| compound | symmetry | case | functional | remark | result |
|---|---|---|---|---|---|
| AuGaMg$_2$Se$_4$ | I-42m | at 4 GPa | AM05 | - | mean atomic volume 24.2 A^3/atom |
| Sc4HfAg | P4/mmm | - | WC | - | mean atomic volume 21.8 A^3/atom |
| B$_2$C$_2$Mg | Pnnm | +3.6% shear deformation between [010] and [001] | SCAN0 | doubtful: the step to a band edge, which was taken from another method's bands, may not hold here | computed energy band gap 3.12 eV |
| Ir$_3$SnV$_2$ | P4/mmm | - | vdW-DF2 | - | mean atomic volume 16.8 A^3/atom |